[DFT-r2SCAN] Sc5InN6 [#47], C substituting for N (CN) (site 2 of 4), 1 in 12: calculated widest gap near the Fermi level = 0.592 eV, calculated gap between filled and empty levels = 0.000 eV
[HSE03] Mg3Si2 [P4/mbm]: calculated band gap = 0.00 eV
[r2SCAN+D3(BJ)] AgCd2GaO4 [I-42m], (100) surface, 12.8 Å film: electron affinity = 6.33 eV
[PET-OMat-S (machine-learned potential)] Nb6WIr [#38], Ti substituting for Nb (TiNb) (site 1 of 4), 1 in 24: substitution energy = 0.00 eV
[DFT-HSE06] molybdenum phosphide [#156], Sr substituting for Mo (SrMo), 1 in 18 (remark: doubtful): substitution energy = 3.98 eV
[DFT-HSE06] Y4SnPTe2 [#10], Se substituting for Te (SeTe) (site 1 of 2), 1 in 8: density of states within about 0.4 eV of the Fermi level = 0.253 states/eV per atom
[r2SCAN+rVV10] digallium pentatelluride [#87], Mn substituting for Te (MnTe) (4-fold site), 1 in 20: net spin moment of the cell = 5 μB, largest spin moment on one atom = 4.635 μB
[PET-MAD-S 1.6 (machine-learned potential)] InSnSb2 [#166], Ga substituting for In (GaIn), 1 in 7: substitution energy = 0.29 eV
[DFT-HSE06] TaP [I41md], neutral C interstitial, 36-atom cell: calculated gap between filled and empty levels = 0.000 eV
[rev-vdW-DF2+SOC] FeCo4, (0001)-oriented film, about 8 Å thick ({111} on the underlying cubic axes), with Ni for the outermost Co: work function = 4.61 eV
[optB88-vdW] U4B3C5 [#25], Sc substituting for U (ScU) (site 1 of 4), 25% Sc: density of states within about 0.4 eV of the Fermi level = 0.932 states/eV per atom
[PBEsol+DMFT] Fe3Pt2, (001)-oriented film, about 9 Å thick ({100} on the underlying cubic axes), with Co for the outermost Fe: largest lasting moment of a d shell in the paramagnet = 2.607 μB, largest instantaneous moment of a d shell = 2.836 μB